First-principles data

With r2SCAN, we obtain for AlTa₃N₆ (aluminum tantalum nitride) (Pnma, #62) an energy of formation of -1.21 eV per atom.
Calculations on Cd₂Ga₃P₃Se₂ (P4̄2m, #111) with r2SCAN+rVV10 yield an energy of formation of -0.56 eV per atom.
Calculations on ScTi₂N (scandium titanium nitride) (Cmmm, #65) with r2SCAN yield an energy of formation of -1.02 eV per atom.
With r2SCAN+rVV10, we obtain for HfGe₄Bi₅ (P4/mmm, #123) an energy of formation of 0.24 eV per atom.
Calculations on IrCuSi2 (C2/c) with r2SCAN yield an energy of formation of -0.41 eV per atom.
Calculations on SmBiMoO₅ (samarium bismuth molybdenum oxide) (P1̄, #2) with r2SCAN+rVV10 yield an energy of formation of -2.46 eV per atom.
With r2SCAN+rVV10, we obtain for TiRu₂O₇ (titanium ruthenium oxide) (C2/c, #15) an energy of formation of -1.75 eV per atom.
Calculations on P2S7 (P-1) with r2SCAN+rVV10 yield an energy of formation of -0.17 eV per atom.
Calculations on TaNbGe₂As₆ (P1̄, #2) with r2SCAN+rVV10 yield an energy of formation of -0.30 eV per atom.
Calculations on KTiTe₂ (potassium titanium telluride) (P2/c, #13) with r2SCAN yield an energy of formation of -1.04 eV per atom.
With r2SCAN, we obtain for MnPo (P4/nmm, #129) an energy of formation of -0.39 eV per atom.
Calculations on Mn2W2O9 (C2/c) with r2SCAN yield an energy of formation of -2.18 eV per atom.
Calculations on bismuth ferrite (P2₁, #4) with HSE06 yield an energy of formation of -1.40 eV per atom.
With r2SCAN+rVV10, we obtain for Bi₂PtO₆ (bismuth platinum oxide) (P2₁/c, #14) an energy of formation of -0.97 eV per atom.
With r2SCAN, we obtain for MnAu6Zn (C2/m) an energy of formation of -0.18 eV per atom.
With r2SCAN+rVV10, we obtain for Rb2PbSn (C2/c) an energy of formation of -0.35 eV per atom.